Computed values

SiH2Cl2 adsorbed on Ni-terminated δ-Ni2Si(100) (axes b < a < c) precovered with 22.9 Ni per nm², periodic surface cell of 1.05 square nanometres by rev-vdW-DF2 (remark: an adsorbed state may be short-lived; it may split as it lands) → shortest Cl–Ni bond length between adsorbate and surface 2.32 angstrom, length of the Cl–Si bond in the adsorbed state 2.09 angstrom, length of the Si–H bond in the adsorbed state 1.48 angstrom